Formula	Symmetry	Theory	Result
Mn3Os3SiAs2	P-62m	r²SCAN	V/N 14.5 A^3/atom
delafossite cuprous ferrite	-	r²SCAN+U	shear modulus G 53 GPa; Young modulus 142 GPa
NaAlCrF6	P-42_1m	r²SCAN+U	E_form -3.27 eV/atom
KAgNiF6	F-43m	HSE06	calculated Eg^dir 2.64 eV